PBEsol on r2SCAN+rVV10 geometries run on unsupported 8-cation-layer (101) slab cleaved from ferroelectric o-ZrO2 (Pca21), polar axis c, with 1 H2O taken up on each face per 37 Å² cell (remark: the same calculation in r2SCAN+rVV10 missed its lab check; includes the effect of the field from its faces' net charge; it may have no barrier to the lower form; only metastable) finished: reaction energy per H2O taken up by the bare film (negative if exothermic) = -1.801 eV
one-shot HSE06 on r2SCAN+rVV10 orbitals and geometries run on unsupported 8-cation-layer (101) slab cleaved from ferroelectric o-Hf0.5Zr0.5O2 (Pca21), polar axis c, Hf and Zr in alternate planes, in-plane lattice relaxed, with areas as cut, with 1 × (OH⁻ added on the positive face and H⁺ added on the negative face) per 37 Å² cell (remark: not checked against measurements; rough, as the bare film leaves this phase) finished: H2O adsorption energy per pair of charges placed on the faces, relative to the clean slab (negative if exothermic) = 0.279 eV
PBEsol on r2SCAN+rVV10 geometries run on unsupported 8-cation-layer (011) slab cleaved from ferroelectric o-HfO2 (Pca21), polar axis c, with 1 × (F⁻ added on the positive face and O replaced by F on the negative face) per 37 Å² cell (remark: not checked against measurements; rough, as the bare film leaves this phase) finished: total-energy change from the pristine slab per charge pair introduced at the surfaces, with HF as reactant and H2O as product (negative = exothermic) = -1.889 eV